Computed values

DFT (PBEsol) gives CsCaLaI₆ (space group P312, No. 149) an E_f of -1.76 eV atom⁻¹.
hybrid DFT (HSE06) gives InBiS₂ (space group P2/c, No. 13) (remark: doubtful: it includes the strain energy of another functional's geometry) an E_f of -0.44 eV atom⁻¹.
rev-vdW-DF2 gives LaNiAgGa (space group R3m, No. 160) (remark: doubtful: it includes the strain energy of another functional's geometry) an E_f of -0.38 eV atom⁻¹.
r2SCAN+rVV10 gives TaIrNi (space group Imm2, No. 44) (remark: doubtful: it includes the strain energy of another functional's geometry) an E_f of -0.46 eV atom⁻¹.
DFT (PBEsol) predicts that ZrIr₂In (space group Fm3̄m, No. 225) has an E_f of -0.53 eV atom⁻¹.
AM05 predicts that ordered InP₀.₆As₀.₄ (space group C2, No. 5) has an E_f of -0.21 eV atom⁻¹.
SevenNet-l3i5+D3(BJ) (machine-learned potential) gives RbAgO₂ (space group C2/c, No. 15) an E_f of -0.65 eV atom⁻¹.
DFT-LDA predicts that Ag₂CdSiSSe₃ (space group Cm, No. 8) (remark: doubtful: it includes the strain energy of another functional's geometry) has an E_f of -0.31 eV atom⁻¹.
PET-OMat-S (machine-learned potential) gives Nb₃W (space group Pm3̄n, No. 223) an E_f of 0.04 eV atom⁻¹.
r2SCAN+D3(BJ) predicts that BiSbSeTe₂ (space group C2/m, No. 12) has an E_f of -0.27 eV atom⁻¹.
BEEF-vdW predicts that Zr₂Sn₃S₄Se₆ (space group P3m1, No. 156) has an E_f of -0.80 eV atom⁻¹.
DFT (r2SCAN) predicts that NiCo2Si3 (space group P4/mmm) (remark: doubtful: it includes the strain energy of another functional's geometry) has an E_f of -0.28 eV atom⁻¹.